DFT results

We ran r2SCAN on SnS, doped with 10^18.7 cm⁻³ Li, grown at 300 °C with anion share 0.5 (remark: an upper limit) and found that its common logarithm of the compensating charge per cubic centimetre is 12.

We ran DFT-r2SCAN on yttrium oxychloride (R-3m) and found that its total magnetic moment per atom is 0.00 μB/atom.

We ran r2SCAN on GaAs:Be ([Be] = 10^20 cm⁻³, growth temperature 900 °C, anion share 0.65) (remark: in holes, at the solubility limit) and found that its log₁₀ of the upper limit on doping in cm⁻³ is 20.70.

We ran r2SCAN+rVV10 on YCuTe2 (P3m1) and found that its total magnetic moment per atom is 0.00 μB/atom.